Computed values

When an isolated sheet of ZrTiS2Se2 is calculated with rev-vdW-DF2, the electron work function is 5.59 eV.

When the (100) facet of TbNi2P2 [I4/mmm] (7.7 Å thick layer) is calculated with DFT (PBEsol), the electron work function is 3.92 eV.

When the (10-10) facet of Ni2CuIn2 [P-3m1] (3.6 Å thick layer) is calculated with DFT (r2SCAN), the electron work function is 4.14 eV.

When the (100) facet of Pd3Cu7 [C2/m] (6.4 Å thick layer) is calculated with DFT (r2SCAN) (remark: doubtful), the electron work function is 4.41 eV.

We ran hybrid DFT (HSE06) on the (11-20) facet of InAu2Sb [P-6m2] (4.3 Å thick layer) (remark: doubtful) and found that its electron work function is 4.45 eV.

When the (110) facet of TaNbMo2 [P4/mmm] (9.0 Å thick layer) is calculated with DFT-LDA, the electron work function is 4.75 eV.

We ran MGGAC on the (110) facet of Y2PdGe [P21/m] (10.0 Å thick layer) and found that its electron work function is 4.34 eV.

When the (10-11) facet of Ni2Se3 [R-3c] (10.0 Å thick layer) is calculated with DFT (PBEsol), the electron work function is 5.27 eV.

We ran vdW-DF-cx on the (010) facet of CaIr2B2 [Fddd] (9.2 Å thick layer) and found that its electron work function is 4.19 eV.

We ran hybrid DFT (HSE06) on the (100) facet of Ba2O [P4/nmm] (12.6 Å thick layer) and found that its electron work function is 2.04 eV.

We ran hybrid DFT (HSE06) on a (100) film of CuAl8 (about 8 Å thick ({110} on the underlying cubic axes)) and found that its electron work function is 3.79 eV.

We ran DFT-LDA on the (001) facet of Y4Ga2N [I4/mmm] (22.3 Å thick layer) and found that its electron work function is 3.00 eV.

We ran AM05 on the (110) facet of TiAuAl [I4mm] (6.2 Å thick layer) and found that its electron work function is 4.04 eV.

When the (100) facet of PdZrAs2 [P4/nmm] (9.7 Å thick layer) is calculated with hybrid DFT (HSE06), the electron work function is 4.53 eV.

When the (10-10) facet of YNiIn [P-62m] (12.7 Å thick layer) is calculated with hybrid DFT (HSE06), the electron work function is 3.25 eV.

We ran BEEF-vdW on the (11-20) surface of Y4SeS2 [R-3m] (3.8 Å film) and found that its electron work function is 3.12 eV.

When the (100) facet of Hf5CN4 [C2/m] (9.2 Å thick layer) is calculated with DFT (PBEsol), the electron work function is 3.97 eV.

In the lab, TbB12 (phase not stated) shows a work function of 4.5 eV (compact sample, effective value at 1900 K, thermionic emission). When the (001) facet of TbB12 (terbium dodecaboride) [Fm-3m] (7.4 Å thick layer) is calculated with DFT (r2SCAN) (remark: doubtful), the electron work function is 5.23 eV.

When a (110) film of LaAlGe (about 8 Å thick, with Zn for the outermost Al) is calculated with vdW-DF-cx, the electron work function is 3.01 eV.

When the (010) facet of Ti3Pt2NiGe3 [Imm2] (12.3 Å thick layer) is calculated with DFT (PBEsol), the electron work function is 4.39 eV.

When the (11-20) surface of CoCu2Al3 [P3m1] (6.8 Å film) is calculated with hybrid DFT (HSE06), the electron work function is 4.17 eV.

When the (110) facet of BaAu2InSn [P4/nmm] (9.8 Å thick layer) is calculated with hybrid DFT (HSE06), the electron work function is 3.69 eV.

We ran HSE12 on the (010) facet of Sc2TiRu3Si3 [Amm2] (17.4 Å thick layer) and found that its electron work function is 3.91 eV.

We ran DFT (PBEsol) on a (10-10)-oriented slab of Y3Pt2AuZn3 (~13 Å thick) and found that its electron work function is 3.42 eV.